Calculated properties

With r2SCAN+rVV10, we obtain for rock-salt EuS(110) in Fm$\bar{3}$m (EuS-terminated, with EuS beneath) a surface energy σ of 1.2 J/m^2.

With r2SCAN+U, we obtain for a random alloy of V$_{0.25}$Ir$_{0.75}$O$_2$ in P4$_2$/mnm a volume per atom of 10 Å3/atom.

With r2SCAN with HSE06 band edges, we obtain for a Ca monovacancy (V$_{Ca}$) in CaZr(SO$_4$)$_3$ in R3c a (−/2−) CTL above the VBM of 2.81 eV and a (−/2−) CTL below the CBM of 3.09 eV.

With r2SCAN, we obtain for ZnBeSe$_2$(110) in Pna2$_1$ (ZnSe-terminated, with ZnSe beneath and, on the other side, Zn-terminated, with Se beneath) a mean E$_{surf}$ of 0.44 J/m^2 and an azimuthally averaged mean surface stress (tensile > 0) of 0.2 N/m.

Calculations on SrV$_3$O$_7$ in Pmmn with r2SCAN+U yield a V–O nearest-neighbor distance of 1.61 angstrom and a Sr–O nearest-neighbor distance of 2.45 angstrom.

Calculations on a self-trapped electron in NaBH$_4$ in P4$_2$/nmc with r2SCAN (remark: no self-trapped carrier was found) yield an E$_{trap}$ of 0.00 eV.

With r2SCAN+rVV10, we obtain for C10H10CaO8S2 in P-1 a layer thickness d (between outermost atomic centres) of 5.79 angstrom, a layer-to-layer distance in the crystal of 5.65 angstrom and a closest interlayer contact distance of 1.75 angstrom.

Calculations on the F-vacancy pair (F$_{O}$–V$_{La}$) in hexagonal La$_2$O$_3$ with HSE06 (remark: F_O–v_La can rearrange into a lower defect) yield an E$_{bind}$ for Fermi level in the middle of the gap (isolated defects minus complex) of 0.62 eV and an E$_{bind}$ for Fermi level at the conduction band minimum (isolated defects minus complex) of 0.19 eV.

With r2SCAN+rVV10, we obtain for C$_{10}$H$_8$CoN$_6$O$_4$S$_2$(100) in P$\bar{1}$ (H-terminated, with CO (out of CH$_2$O) and H beneath, from the bulk band edges) a valence band maximum below the vacuum level of 4.6 eV.

Calculations on the Al-vacancy pair (Al$_{Zr}$–V$_{O}$) in HfZrO$_4$ in Pc (ordered mixed crystal) with HSE06 yield an E$_{bind}$ for Fermi level in the middle of the gap (isolated defects minus complex) of 1.15 eV, an E$_{bind}$ for Fermi level at the conduction band minimum (isolated defects minus complex) of -0.42 eV and an E$_{bind}$ for neutral defects (isolated defects minus complex) of 3.61 eV.

Calculations on Si on As's site in AlAsO4 in P3121 (in the growth that favours it most) with r2SCAN with HSE06 band edges (remark: further charges may be stable) yield an E$_{form}$ at the VBM (q = 0) of 1.57 eV and an E$_{form}$ at the VBM (q = -1) of 4.41 eV.

Calculations on interstitial Cl diffusion in zinc-blende BAs (-1 charge state) with HSE06 (remark: this method missed its lab check) yield a three-dimensional diffusion barrier of 1.72 eV.

With r2SCAN, we obtain for BaMg$_2$Ag$_4$(101) in I4/mmm (Mg-terminated, with 2 Ag beneath) a work function of 3.6 eV.

With r2SCAN+rVV10 with HSE06 band edges, we obtain for As on the In site (As$_{In}$) in CuAu-I ordered InGaAs$_2$ (remark: further charges may be stable) a (2+/+) CTL above the VBM of 0.23 eV, a (2+/+) CTL below the CBM of 0.47 eV, a (+/0) CTL above the VBM of 0.59 eV and a (+/0) CTL below the CBM of 0.12 eV.

With r2SCAN, we obtain for the (101) surface of CsReO4 in Pnma (ending in O over O, Re, O, ReO2, 2 O and Cs) a displacement of surface oxygen atoms away from the middle of the slab of -0.18 angstrom.

Calculations on the (105) surface of Cu2CdSiS4 in I-42m (ending in Cu over S and Cd, from the bulk band edges) with HSE06 yield an EA of 3.6 eV.

With r2SCAN, we obtain for Y$_3$CuSiS$_7$(11$\bar{2}$0) in P6$_3$ (Y-terminated, with YS beneath, from the bulk band edges) a valence band maximum below the vacuum level of 4.5 eV.

Calculations on SrHfPt(102) in P4/nmm (Hf-terminated, with Pt beneath) with r2SCAN yield a surface energy σ of 1.1 J/m^2.

With r2SCAN with HSE06 band edges, we obtain for Ba vacancy in Ba3(VO)2(PO4)4 in P-1 (site 2i at 0.42 0.79 0.41) (remark: further charges may be stable) a N$_{unpaired}$ (q = +2) of 2, a N$_{unpaired}$ (q = -1) of 1 and a N$_{unpaired}$ (q = -2) of 0.00.

Calculations on a F atom occupying an O lattice site (F$_{O}$) in bixbyite Lu$_2$O$_3$ (growth conditions most conducive to defect formation) with r2SCAN with HSE06 band edges (remark: further charges may be stable) yield an E$_{form}$ at the VBM (q = +1) of -4.04 eV and an E$_{form}$ at the VBM (q = -1) of 6.51 eV.

Calculations on a Sb atom occupying a Te lattice site (Sb$_{Te}$) in beta-TeO$_2$ in Pbca with HSE06 yield a (+/−) CTL above the VBM of 1.22 eV and a (+/−) CTL below the CBM of 2.07 eV.

With r2SCAN, we obtain for the N-Na pair (N$_{O}$–Na$_{Mg}$) in periclase (MgO) a (3+/0) CTL above the VBM of -0.17 eV, a (0/−) CTL above the VBM of 0.95 eV and a (−/2−) CTL above the VBM of 2.82 eV.

Calculations on B2 ZrRu(100) in Pm$\bar{3}$m (terminated by half a plane of Ru, with Zr beneath) with r2SCAN yield a work function of 3.3 eV.

With HSE06, we obtain for B on C's site next to a vacancy of Si in 3C-SiC in F-43m (remark: B_C–v_Si(0) can rearrange into a lower defect; v_Si can rearrange into a lower defect) an E$_{bind}$ for B$_{C}^{×}$ + V$_{Si}^{×}$ ⇌ (B$_{C}$-V$_{Si}$)$^{×}$ (isolated defects minus complex) of 1.93 eV.